First-principles data

## BaCuCo2F8 (space group P-1)
r2SCAN+U results
formation energy per atom: -2.6 eV per atom

## K2PbCeS4 (space group P2/m)
r2SCAN+rVV10 results
formation energy per atom: -1.6 eV per atom

## Ag1 Mg3 Pd12 (space group No. 123)
DFT-r2SCAN results
formation energy per atom: -0.4 eV per atom

## As4 Zn1 (space group No. 14)
DFT-r2SCAN results
formation energy per atom: -0.1 eV per atom

## ordered Cs$_{1.5}$K$_{0.5}$TlH$_{3}$ (space group No. 164)
r2SCAN+rVV10 results
formation energy per atom: -0.2 eV per atom

## Ti8NiCu3 (space group P4/mmm)
DFT-r2SCAN results
formation energy per atom: -0.2 eV per atom

## Po2Se3 (space group C2/m)
r2SCAN+rVV10 results
formation energy per atom: 0.0 eV per atom

## Ag1 La2 S5 Sb1 (space group No. 36)
DFT-r2SCAN results
formation energy per atom: -1.4 eV per atom

## ordered Rb$_{1.5}$Li$_{0.5}$NpS$_{3}$ (space group No. 12)
r2SCAN+rVV10 results
formation energy per atom: -1.7 eV per atom

## Ag2 Li1 P1 S4 (space group No. 121)
DFT-r2SCAN results
formation energy per atom: -0.5 eV per atom

## Ba1 Ca1 Ga1 Ge1 N1 (space group No. 11)
DFT-r2SCAN results
formation energy per atom: -0.8 eV per atom

## titanium monoantimonide (space group No. 194)
DFT-r2SCAN results
formation energy per atom: -0.5 eV per atom

## Ba2 Cr1 H6 (space group No. 225)
DFT-r2SCAN results
formation energy per atom: -0.5 eV per atom

## Ru6ZnSi5 (space group Immm)
DFT-r2SCAN results
formation energy per atom: -0.6 eV per atom

## Co1 Ni1 Sc2 (space group No. 225)
DFT-r2SCAN results
formation energy per atom: -0.4 eV per atom

## Cl2 Fr2 N2 O6 Pb1 (space group No. 141)
DFT-r2SCAN results
formation energy per atom: -1.1 eV per atom